Computed values

Q: What does GGA-PBEsol give for the (001) surface plane of tetragonal Sr<sub>8</sub>Ca in I4/mmm (film 5.9 angstroms in thickness)?
A: The work function is 2.41 eV.

Task: estimate the HSE result for neutral N<sub>i</sub> in tetragonal AgAl<sub>2</sub>Te<sub>4</sub> in P-42m (supercell size: 28 atoms).
Answer: density of states within about 0.4 eV of the Fermi level 0.308 states/eV per atom

Task: estimate the PET-OMat-S (machine-learned potential) result for tetragonal Yb<sub>2</sub>Pd<sub>5</sub>Pt in I4/mmm.
Answer: shear modulus (Hill average) 59.42 GPa, Young's modulus (Hill average) 156.0 GPa, highest zone-centre vibration of the computed cell 178.8 cm⁻¹, energy of mixing from YbPt3 and YbPd3 in the Pm-3m structure -6.201 meV/atom, Poisson's ratio (Hill average) 0.313 and longitudinal speed of sound in a polycrystal 4.088 km/s

Q: What does vdW-DF give for Zn<sub>In</sub> in wolframite-type InTaO<sub>4</sub> (substitution level 1/4)?
A: The calculated widest gap near the Fermi level is 3.688 eV and the calculated gap between filled and empty levels is 0.000 eV.

Task: estimate the MS2 result for SiS2 in P42/nmc.
Answer: hole mass (harmonic mean over directions) 0.951 m_e

Q: What does HSE give for AlInSb2 in Amm2 (remark: doubtful: it includes the strain energy of another functional's geometry)?
A: The energy of mixing from InSb and AlSb in the Cmcm structure is 28.98 meV/atom.

Task: estimate the r²SCAN result for a neutral Cl vacancy in Cs2OsCl6 in Fm-3m (36-atom cell).
Answer: spin polarisation near the Fermi level -91.87 %, net spin moment of the cell 7 μB and largest spin moment on one atom 1.509 μB

Task: estimate the DD-r2SCANH result for S substituting for O (site 3 of 4) in CuInW2O8 in P2 (1 in 16).
Answer: calculated widest gap near the Fermi level 1.460 eV and calculated gap between filled and empty levels 1.460 eV

Task: estimate the r²SCAN result for monoclinic AlGaS<sub>2</sub>Se in Cc.
Answer: shear modulus (Hill average) 22.54 GPa, Young's modulus (Hill average) 54.94 GPa, energy of mixing from Ga2S2Se and Al2S2Se in the I41md structure 2.140 meV/atom, Poisson's ratio (Hill average) 0.219, longitudinal speed of sound in a polycrystal 4.405 km/s and transverse speed of sound in a polycrystal 2.643 km/s

Task: estimate the GGA-PBEsol result for P substituting for S in Ti3S in Cmcm (1 in 6).
Answer: substitution energy 0.16 eV

Task: estimate the r2SCAN+rVV10 result for the (110) surface of Rb3CrH6 in Fm-3m (12.3 Å film).
Answer: ionization potential 3.67 eV

Task: estimate the BEEF-vdW result for cubic Nb<sub>6</sub>RuAu in Pm-3.
Answer: density of states within about 0.4 eV of the Fermi level 0.855 states/eV per atom

Task: estimate the GGA-PBEsol result for a neutral Rh vacancy in CaRh2O6 in P-31m (27-atom cell, from the pure elements) (remark: doubtful).
Answer: formation energy 5.98 eV

Task: estimate the HSE result for the (001) surface plane of cubic Ca<sub>2</sub>NH in Fd-3m (film 12.5 angstroms in thickness).
Answer: calculated smallest direct gap 2.325 eV

Q: What does optB86b-vdW give for Sr<sub>Cd</sub> in chalcopyrite CdGeAs<sub>2</sub> in I-42d (substitution level 1/8) (remark: doubtful: it includes the strain energy of another functional's geometry)?
A: The substitution energy is -0.66 eV.

Q: What does GGA-PBEsol give for Ga<sub>Ni</sub> in tetragonal NiTa<sub>2</sub>O<sub>6</sub> in P4<sub>2</sub>/mnm (substitution level 1/4)?
A: The net spin moment of the cell is 5 μB and the largest spin moment on one atom is 1.395 μB.